## polar orthorhombic (space group No. 29) Hf0.5Zr0.5O2 co-substituted with Y (6.25% of cation sites) and Sc (6.25% of cation sites) plus compensating O-site vacancies (3.12% of O sites), no applied stress, random alloy modelled by one Hf14Zr14Y2Sc2O62 SQS, single-domain, axis convention: 1 the longest axis, 3 parallel to P on the fluorite-referenced branch
HSE results
remark: not checked against measurements; the polar phase is strongly distorted
elastic stiffness C44: 69 GPa
elastic stiffness C55: 44 GPa
elastic stiffness C66: 79 GPa

## polar Pca2₁ ZrO2 with cation-site Nb and anion-site N fractions of 12.5% and 6.25% respectively, no applied stress, random alloy modelled by one Zr28Nb4O60N4 SQS, single-domain, axis convention: 1 the longest axis, 3 parallel to P on the fluorite-referenced branch
DFT-LDA results
remark: not checked against measurements
elastic stiffness C44: 85 GPa
elastic stiffness C55: 93 GPa
elastic stiffness C66: 129 GPa

## polar Pca2₁ orthorhombic Hf0.5Zr0.5O2, single-domain (011) epitaxial film at +2% in-plane biaxial strain, single Hf16Zr16O64 SQS, 1 ∥ long axis, 3 ∥ polarization defined relative to the fluorite phase
GGA-PBEsol results
remark: not checked against measurements
elastic stiffness C44: 83 GPa
elastic stiffness C55: 71 GPa
elastic stiffness C66: 113 GPa

## polar o-ZrO2 with 6.25% of the cations replaced by Ga and 1.56% of the O sites left vacant as compensation, single-domain (111) epitaxial film at 0% in-plane biaxial strain, single Zr30Ga2O63 SQS, 1 ∥ long axis, 3 ∥ polarization defined relative to the fluorite phase
r²SCAN results
remark: not checked against measurements
elastic stiffness C44: 70 GPa
elastic stiffness C55: 54 GPa
elastic stiffness C66: 91 GPa

## Y-substituted polar orthorhombic HfO2 with Y on 6.25% of cation sites, having compensating vacancies on 1.56% and uncompensated vacancies on 3.12% of its O sites, no applied stress, random alloy modelled by one Hf30Y2O61 SQS, single-domain, axis convention: 1 the longest axis, 3 parallel to P on the fluorite-referenced branch
GGA-PBEsol results
remark: not checked against measurements; an electronic state is unsure
elastic stiffness C44: 86 GPa
elastic stiffness C55: 82 GPa
elastic stiffness C66: 118 GPa

## polar orthorhombic (Pca21) HfO2 with Ba on 3.12% of the cation sites and compensating vacancies on 1.56% of the O sites, (001) film at -1% biaxial strain, one quasi-random Hf31BaO63 cell, single domain, axis 1 the long one and 3 along the polarization as counted from fluorite
r²SCAN+rVV10 results
remark: not checked against measurements
elastic stiffness C44: 98 GPa
elastic stiffness C55: 98 GPa
elastic stiffness C66: 136 GPa

## polar o-Hf0.5Zr0.5O2 with 18.8% of the cations replaced by Ga and 4.69% of the O sites left vacant as compensation, no applied stress, random alloy modelled by one Hf13Zr13Ga6O61 SQS, single-domain, axis convention: 1 the longest axis, 3 parallel to P on the fluorite-referenced branch
r²SCAN+rVV10 results
remark: not checked against measurements
elastic stiffness C44: 75 GPa
elastic stiffness C55: 54 GPa
elastic stiffness C66: 92 GPa

## polar orthorhombic (space group No. 29) HfO2 co-substituted with Y (12.5% of cation sites) and Ce (6.25% of cation sites) plus compensating O-site vacancies (3.12% of O sites), no applied stress, random alloy modelled by one Hf26Y4Ce2O62 SQS, single-domain, axis convention: 1 the longest axis, 3 parallel to P on the fluorite-referenced branch
HSE results
remark: not checked against measurements; the polar phase is strongly distorted
elastic stiffness C44: 64 GPa
elastic stiffness C55: 60 GPa
elastic stiffness C66: 60 GPa